Computed values

formula	space group	method	mean atomic volume [Å³/atom]
ordered Cd₀.₅Hg₀.₅Se	P4̄m2	SevenNet-0 (machine-learned potential)	30.5
HfMo2CN2	P3m1	LAK	11.0